Q: What does DFT-HSE06 give for a Ga vacancy near the interface of SiO2 on the polar faces of GaN (6.0 Å into the GaN from interface 1, the Ga face, (0001), of GaN against SiO2, at a site bonded to 4 N) (remark: one site in one model; a metastable level; the defect moves or rebonds away from this site; this method missed its lab check)?
A: The transition level above valence band of amorphous SiO2 (+1/0) is 2.05 eV and the transition level below conduction band of amorphous SiO2 (+1/0) is 5.42 eV.